{"compound": "L12 AgCu3", "space_group": "Pm-3m", "system": "(111) surface, 6.4 Å film", "method": "rev-vdW-DF2", "remark": "doubtful: the k-mesh, or the interpolation on it, may be too coarse", "near-Fermi-level density of states (DOS, window half-width ≈ 0.2 eV) [states/eV per atom]": 0.563}
{"compound": "MnI₄ (manganese iodide)", "space_group": "P1̄", "system": "neutral iodine vacancy defect (Vac_I) (1-fold site), 30-atom host supercell", "method": "SOGGA11", "calculated energy gap between occupied and unoccupied states [eV]": 0.140}
{"compound": "Sc₃Pt₂In intermetallic", "space_group": "P4/mmm", "system": "(101) surface plane, 12.6 Å thin film", "method": "HSE06 hybrid DFT", "remark": "doubtful: it includes the strain energy of another functional's geometry", "surface energy σ [J/m2]": 1.47}
{"compound": "MnRh₅In₄ intermetallic", "space_group": "P4/mmm", "system": "(110) surface plane, 8.9 Å thin film", "method": "PET-OMat-S (machine-learned potential)", "surface energy σ [J/m2]": 1.15}
{"compound": "C40 CrSi₂", "system": "platinum replacing silicon (Pt_Si), site fraction 1/18", "method": "r2SCAN meta-GGA", "substitution energy [eV]": 1.32}
{"compound": "Y₂AgZn₄Al₃ intermetallic", "space_group": "C222", "system": "magnesium replacing zinc (Mg_Zn) (site 2 of 3), site fraction 1/12", "method": "GGA-PBEsol", "substitution energy [eV]": 0.65}
{"compound": "PrCoGe₃ (praseodymium cobalt germanide)", "space_group": "I4mm", "system": "(100) surface plane, 4.2 Å thin film", "method": "PBEsol+DMFT", "largest screened d-shell local moment in the paramagnetic phase [μB]": 0.415, "largest instantaneous d-electron local moment [μB]": 1.447, "quasiparticle mass enhancement": 1.409}
{"compound": "Mg4NiCu", "space_group": "P4/mcc", "system": "(101) surface, 6.0 Å film", "method": "GGA-PBEsol", "work function [eV]": 3.77}
{"compound": "K₂TiNbO₆ (potassium titanium niobium oxide)", "space_group": "P4mm", "system": "bismuth replacing titanium (Bi_Ti), site fraction 1/4", "method": "vdW-DF-cx", "remark": "doubtful: it includes the strain energy of another functional's geometry", "substitution energy [eV]": 7.17}
{"compound": "BaFeO₃ (barium iron oxide)", "space_group": "Pm3̄m", "system": "rubidium replacing barium (Rb_Ba), site fraction 1/7", "method": "HSE06 hybrid DFT", "remark": "doubtful: it includes the strain energy of another functional's geometry", "substitution energy [eV]": 5.48}
{"compound": "Hf₄SnS₇Se₃", "space_group": "P3m1", "system": "zirconium replacing hafnium (Zr_Hf) (site 3 of 4), site fraction 1/12", "method": "r²SCAN+rVV10", "substitution energy [eV]": -0.01}
{"compound": "Zr6CuTe2", "space_group": "P-62m", "system": "(10-10) surface, 6.6 Å film", "method": "GGA-PBEsol", "surface energy σ [J/m2]": 1.45}
{"compound": "Ti₂TaCu₆ intermetallic", "space_group": "P6/mmm", "method": "DFT-LDA", "remark": "doubtful: it includes the strain energy of another functional's geometry", "formation energy [eV per atom]": -0.06}
{"compound": "ZrCd₃ intermetallic", "space_group": "Pm3̄m", "method": "DFT-LDA", "near-Fermi-level density of states (DOS, window half-width ≈ 0.2 eV) [states/eV per atom]": 0.820, "Fermi velocity averaged over the Fermi surface [10⁵ m/s]": 3.887}
{"compound": "KSmF₄ (potassium samarium fluoride)", "space_group": "Pnma", "system": "(001) surface plane, 15.3 Å thin film", "method": "SevenNet-l3i5+D3(BJ) (machine-learned potential)", "surface energy σ [J/m2]": 0.59}
{"compound": "Cd2P2O7", "space_group": "P-1", "system": "neutral O vacancy (site 1 of 7), 44-atom cell", "method": "HSE06 hybrid DFT", "calculated largest gap near E_F [eV]": 3.946, "calculated energy gap between occupied and unoccupied states [eV]": 3.946}